Simulation summary

[HSE06] ordered CdS₀.₂Te₀.₈(100) slab [Imm2, #44], 6.7 Å film: computed band gap = 2.3 eV
[HSE06] Hf8Ni4As3P [Cm]: volume = 17 Å³/atom